{"formula": "α-cristobalite SiO2(101) with 4.9 single silanols per nm²", "case": "band of the Si-O stretch of O bonded to Ru and Si (one mode per cell) at the reacting site before the step O-Ru(C5H5)* + HCOOH → O-Ru(O2CH)* + CpH (earlier: RuCp2 binds at O-H and loses Cp as CpH), 1.6 nm² cell", "xc": "r2SCAN+rVV10", "remark": "such values missed their lab check in r2SCAN+rVV10", "wave number (harmonic) [cm-1]": 1017, "harmonic vibrational frequency upon H-to-D isotopic substitution [cm-1]": 1016}
{"formula": "aqueous oxidation of the Si-H bond of SiH3-H by peracetic acid with HF", "case": "3 further explicit waters, etchant at 1 mol/L, its parts already together, one-step oxidation", "xc": "DLPNO-CCSD(T)/CBS//B3LYP-D4 plus ωB97M-V/SMD solvation", "remark": "this method missed its lab check", "relative Gibbs energy of the pre-reactive complex (25 °C, separated reactants as zero) [kJ/mol]": 24.9, "ΔG‡ vs separated reactants (Si–O and H–O formation, Si–H and O–O cleavage, transfer of 4 H, 25 °C) [kJ/mol]": 136.4, "ΔG of the product complex vs. separated reactants (25 °C) [kJ/mol]": -409.8}
{"formula": "clean GaN(10-10)", "case": "surface Ga atom (bonded to 3 N, and to I of the adsorbate; 0.1 Å below the adsorbate-free surface's top heavy atom) beside reacted SiH2I2 (split into H2ISi (on Ga and N) and I (on Ga)), coverage 1.01 per nm²", "xc": "r2SCAN on r2SCAN+rVV10 geometries", "remark": "other products may be lower", "ground-state partial charge on Ga from Bader analysis [e]": 1.50, "Ga Bader charge (core-hole state, incl. hole charge) [e]": 1.76}
{"formula": "monoclinic ZrO2", "case": "complex of magnesium at the zirconium position and tantalum at the zirconium position (Mg_Zr–Ta_Zr), charge -1, atom: Mg with 7 O at 2.01 to 2.61 Å, part of the defect", "xc": "PBEsol ΔSCF on r2SCAN geometries", "remark": "such values missed their lab check, which had only other elements; the frozen core may make Mg's shifts 10 to 20% too large", "Mg 2p core-level shift with respect to Mg_Zr in the -2 charge state [eV]": 0.14}
{"formula": "uncovered (110) surface of SnO2 with the rutile structure", "case": "ordered monolayer of the thiol C6HF5S (R-SH → RS* + H*, R = pentafluorophenyl, H* on a surface anion), 2.33 molecules per nm², 1 per cell", "xc": "optB88-vdW on rev-vdW-DF2 geometries", "remark": "this kind of calculation missed its lab check; sensitive to the slab's thickness; such changes were mostly too negative", "change in work function after coating, taken as the vacuum-level step with band bending neglected [eV]": -0.38}
{"formula": "layered hexagonal GaN co-doped with 4.17 cat% Sr and 4.17 cat% Ti, held flat", "case": "stress-free, one quasi-random Ga44Sr2Ti2N48 cell", "xc": "HSE06 on r2SCAN+rVV10 geometries", "remark": "not checked against measurements", "VBO vs. wurtzite phase, anion-site alignment [eV]": 0.34, "CBM relative to wurtzite CBM (aligned at the anions) [eV]": -0.04}
{"formula": "monoclinic HfO2", "sg": "P21/c", "case": "N on O's site next to Ta on Hf's site, in its lowest form at each charge", "xc": "r²SCAN", "remark": "the supercell may bias an open shell's anisotropy; not checked against measurements", "strain derivative of the defect formation energy, dE_f/dε, for biaxial tension in the (001) plane, q = -1, EF at the VBM [meV/%]": -20, "strain coefficient of the formation energy for uniaxial stress along [100], tension positive, charge state q = -1, EF = VBM [meV/%]": -55}
{"formula": "3C-SiC", "case": "lithium at the carbon position (Li_C), charge +3, Li relaxed off the site, like an interstitial beside a vacancy", "xc": "r2SCAN + T-matrix", "remark": "not checked against measurements; the defect's scattering is probably a little low; a charged defect's resonance can depend on the cell's size", "f_res,min from the phonon scattering phase shifts, sharp or broad resonance [THz]": 5.8}
{"formula": "α-quartz GeO2", "sg": "P3121", "case": "interstitial As, with the pure elements as reservoirs", "xc": "HSE06", "remark": "a lower state may be missing; not checked against measurements", "energy of formation for net charge +1 with the electron chemical potential at the VBM [eV]": -0.41}
{"formula": "amorphous indium-gallium oxide (1:1 In:Ga)", "case": "Ga atom (bonded to 5 O at 1.84 to 2.24 Å), defect-free, quenched sample 5", "xc": "LAK on r2SCAN geometries", "remark": "such values missed their lab check; a learned potential made the glass", "⁷¹Ga quadrupole coupling C_Q (eQV_zz/h) [MHz]": -16.8}
{"formula": "the transition state of the gas-phase protolysis MoCl3I2 + HI → MoCl2I3 + HCl", "case": "doublet path", "xc": "ωB97X-D3(BJ)", "magnitude of the imaginary wavenumber [cm-1]": 559, "Σq_Hirshfeld (atoms of reactant 1) [e]": -0.04, "α minus β electron population on the first reactant's atoms": 0.99}
{"formula": "unpassivated Al(111) surface", "case": "reaction CCTBA → CO* + C11H10Co2O5* (dissociative adsorption), 1.10 nm² cell", "xc": "r2SCAN+rVV10", "remark": "a more strongly bound state lies off this path", "zero-point vibrational energy (ZPVE) correction to the barrier height, measured from the adsorbed state [eV]": -0.07, "zero-point energy correction to the adsorption energy before reaction [eV]": 0.00}